| Compound | Symmetry | Method | Remark | Enthalpy of mixing ΔH_mix from the P-3m1 end members AuCuSn2 and AuCuIn2 [meV/atom] |
|---|---|---|---|---|
| AuCuInSn | P3m1 | PBEsol | doubtful: the cell and its end members may not have kept one structure | -13.33 |